Simulation summary

HSE06 on r²SCAN geometries gives an In atom (bonded to 5 O; 3.05 Å from the defect) at interstitial H (charge +1; as a hydroxyl; nearest metals Ga at 2.5 Å, Zn at 2.5 Å, Zn at 2.7 Å, Ga at 2.8 Å and Ga at 3.0 Å) in amorphous InGaZnO4 (remark: such values missed their lab check, which had only other elements; a learned potential made the glass; includes a lasting rearrangement of the glass) a quadrupole coupling C_Q of ¹¹⁵In of 124 MHz.